DFT results

| Crystal | Space group | System | Functional | Electron work function [eV] | measured |
|---|---|---|---|---|---|
| AlHfZn | Imma | (010) surface plane | r2SCAN | 4.37 | - |
| Cu4Se3Tl | P4/mmm | (001) surface plane | PBEsol | 3.56 | - |
| Ba3Ag3Cd2 | Cmcm | (010) surface | r2SCAN | 2.24 | - |
| B1 NZr | - | (100) surface plane | r2SCAN+rVV10 | 2.19 | NZr (Fm-3m): work function 3.9 eV |
| BaBi3 | C2/m | (100) surface | r2SCAN | 3.70 | - |
| BNiV | Pnma | (210) surface plane, nonmagnetic calculation | r2SCAN | 4.87 | - |
| B2 YCd | Pm-3m | (211) surface | r2SCAN | 3.37 | - |
| La3IrSn | Pnma | (101) surface | r2SCAN | 2.47 | - |
| AgTe2 | C2/m | (10-1) surface plane | r2SCAN+rVV10 | 4.71 | - |
| Pb3Zr5 | P63/mcm | (10-12) surface plane | r2SCAN | 4.02 | - |
| Ge4Zr5 | Pnma | (101) surface plane | r2SCAN | 3.99 | - |
| La2SbTe3 | P4/nmm | (111) surface plane | r2SCAN+rVV10 | 3.89 | - |
| HfZr3 | P63/mmc | (10-10) surface plane | r2SCAN | 3.72 | - |
| IrSiTa | Pnma | (012) surface plane | r2SCAN+rVV10 | 4.61 | - |
| epsilon-Cu3Sb | Pmmn | (001) surface plane | PBEsol | 4.50 | - |
| CoIn2 | Fddd | (010) surface plane | r2SCAN+rVV10 | 4.16 | - |
| Ge3Lu5 | P63/mcm | (10-12) surface plane | r2SCAN | 3.64 | - |
| Cu3Au-type InMg3 | - | (110) surface plane | r2SCAN | 3.76 | - |
| HSb2Zr2 | P-4m2 | (001) surface plane | r2SCAN+rVV10 | 4.58 | - |
| Chevrel-phase Mo6Se8Y | - | (11-20) surface plane | r2SCAN | 5.15 | - |
| PrPtSi | I41md | (110) surface plane | r2SCAN | 3.66 | - |
| Ge2NiZr2 | C2/m | (001) surface plane, nonmagnetic calculation | LDA | 4.75 | - |
| Ca3P3Pt2 | Cmcm | (021) surface plane | r2SCAN | 2.29 | - |
| AlFe2Mn | I4/mmm | (100) surface plane | r2SCAN | 4.15 | - |
| Mo7Nb3 | C2/m | (310) surface plane | r2SCAN+rVV10 | 4.33 | - |
| AsCu8 | Cmcm | (150) surface plane | r2SCAN | 4.54 | - |
| Rh5Ge3 | Pbam | (041) surface | r2SCAN | 4.81 | - |
| Ca2GePt2 | C2/c | (11-1) surface plane | LDA | 3.37 | - |
| K4O10Ta3 | I4/mmm | (001) surface plane | r2SCAN | 4.47 | - |
| Ge3Sc | Cmcm | (111) surface plane | r2SCAN+rVV10 | 4.05 | - |
| HfSi4TiZr4 | P4/m | (211) surface plane | r2SCAN | 3.84 | - |
| Ga2NV4 | I41/amd | (100) surface plane | r2SCAN+rVV10 | 4.35 | - |